Simulation summary

MoCl adsorbed on the Mo(321) surface precovered with 7.2 × 10^14 Cl atoms/cm², cell cross-section 1.11 nm^2 by rev-vdW-DF2 (remark: the layer rearranges into a higher form than its reference, and a lower one may exist; an adsorbed state may be short-lived) => shortest Mo(adsorbate)–Mo(surface) bond length 2.44 Å, shortest interfacial Cl–Mo bond, adsorbate Cl to surface Mo 2.49 Å, Mo–Cl bond length in the adsorbate 2.47 Å
amorphous In-Ga-Zn oxide (In:Ga:Zn = 5:1:6), In atom (bonded to 6 O; 3.76 Å from the defect) at an O vacancy holding one H (charge +1; as H on metal; the missing O was bonded to 1 In, 1 Ga and 1 Zn; nearest metals Ga at 1.8 Å, Zn at 2.0 Å, In at 2.5 Å, Zn at 3.3 Å and In at 3.8 Å) by HSE06 on r²SCAN geometries (remark: such values missed their lab check, which had only other elements; a learned potential made the glass; the sign means little, as η is near 1) => C_Q(¹¹⁵In) 191 MHz
cubic aluminum arsenide, interstitial oxygen atom (O_i), charge state 0, defect concentration 1×10²⁰ cm⁻³, T = 300 K, within the RTA by PBEsol (partly with r²SCAN force constants) + T-matrix and Boltzmann transport (remark: the same calculation in r2SCAN missed its lab check; from a small supercell, whose images affect the defect strongly; rough, as an atom is too loosely held to be harmonic) => phonon frequency f_50 at 50% of the accumulated κph 1.5 THz, mean free path below which phonons carry 50% of the heat 430 nm
isolated system of one neutral gallium atom and one neutral rubidium atom, lowest-lying state found, classical elastic scattering, repulsive part of the interaction, vs. relative kinetic energy by scalar-relativistic Hartree-Fock (remark: not checked against measurements) => diffusion cross section at 100 eV 4.34 Å², diffusion cross section at 300 eV 2.56 Å², diffusion cross section at 1000 eV 1.40 Å², diffusion cross section at 3000 eV 0.735 Å²
α-beryllium oxide, oxygen-site vacancy adjacent to a beryllium-site vacancy (VO–VBe), ground-state structure at each charge state q by DFT (r2SCAN) (remark: not checked against measurements) => relaxation volume in charge state -2 with the Fermi level at the valence band maximum 2.2 Å^3, relaxation volume of the defect with charge -2, electron chemical potential at the CBM -13.6 Å^3, biaxial strain coefficient of the formation energy ((001) plane, tensile strain positive) in charge state -2, Fermi energy at the valence-band maximum -153 meV/%, strain sensitivity of the charged-state formation energy at the VBM, q = -2, uniaxial tensile stress along [100], signed per unit tensile strain -58 meV/%
Cl-covered Si(111), reaction GeH4(g) + Cl* → GeH3* + HCl(g) (exchange with a surface group; the two bonds swap partners) at a surface Si atom, 1.15 nm² cell by r²SCAN+rVV10 (remark: not checked against measurements) => E_ads before reaction (negative = bound) -0.14 eV, E_rxn (non-interacting reactants to non-interacting products) 0.52 eV, E(adsorbed products before desorption) − E(separated reactants) 0.34 eV, volatile by-product desorption energy 0.18 eV
amorphous HfO2 with 6.7 OH per nm², (benzene)(1,3-cyclohexadiene)ruthenium adsorbed, 1.19 nm² cell, gas at 10 Pa by transition-state theory on rev-vdW-DF2//r²SCAN+rVV10 (remark: not checked against measurements; one patch of a glass that a learned potential made) => log10(θ) at adsorption-desorption equilibrium for the intact molecule, 250 °C, reactions ignored -4.9
O vacancy in a stack of orthorhombic Hf0.5Zr0.5O2 between TiN(111) electrodes, interface 1, 1.1 Å from the electrode's outermost plane, site bonded to 3 Ti and 1 Zr, 6.3×10¹³ /cm² by DFT (r2SCAN) (remark: one site in one model; the oxide holds a little charge at the Fermi level; only its sign was checked against measurements) => shift of the metal/oxide barrier for electrons (positive toward higher effective work function) -0.02 eV